Simulation summary

SnGe3C2 [P3m1]; r2SCAN+D3(BJ); electronic density of states near the Fermi level (within about 0.2 eV): 0.116 states/eV per atom
intermetallic TiTaMg2 [P4/mmm], in the unit cell of TiTaIn2; DFT-PBEsol; electronic density of states near the Fermi level (within about 0.2 eV): 0.892 states/eV per atom; Fermi velocity averaged over the Fermi surface: 3.145 10⁵ m/s; spin polarization near the Fermi level: -1.47 %; maximum local spin moment: 0.729 Bohr magnetons
PtCo4Pd [P2/m]; optB88-vdW; electronic density of states near the Fermi level (within about 0.2 eV): 0.912 states/eV per atom; spin polarization near the Fermi level: -61.10 %; maximum local spin moment: 1.763 Bohr magnetons
intermetallic NiPd4Al5 [P4/mmm]; LDA (VWN); electronic density of states near the Fermi level (within about 0.2 eV): 0.331 states/eV per atom